Computed values

With r2SCAN, we obtain for an H atom (neighbours In at 1.78 Å (which has 4 O), In at 2.29 Å (5 O); nearest O at 2.65 and 2.81 Å) at an O vacancy holding two H (charge +2; as one H on metal and a hydroxyl; the missing O was bonded to 3 In; nearest metals In at 2.0 Å, In at 2.3 Å, In at 2.7 Å, Zn at 2.8 Å and In at 3.5 Å) in amorphous In-Zn-O with In:Zn = 5:1 (remark: such values missed their lab check, which had only other elements; a learned potential made the glass) a ²H quadrupole coupling constant C_Q of 0.055 MHz and an EFG asymmetry parameter η of 0.22.

With HSE06 on r2SCAN geometries, we obtain for an H atom (neighbours In at 1.76 Å (which has 4 O); nearest O at 2.79 and 2.87 Å) at interstitial H (charge -1; as H on metal; nearest metals In at 1.8 Å, In at 2.8 Å, Zn at 2.9 Å, Ga at 3.2 Å and In at 3.2 Å) in a-In–Ga–Zn–O with cation ratio In:Ga:Zn = 10:1:1 (remark: such values missed their lab check, which had only other elements; a learned potential made the glass; usually not the lowest form at this charge; includes a lasting rearrangement of the glass) a ²H quadrupole coupling constant C_Q of 0.053 MHz and an EFG asymmetry parameter η of 0.05.